Computed values

When the NiSmH4 (101) surface (Cmcm) (non-spin-polarized) is calculated with r2SCAN, the workfunction is 3.48 eV.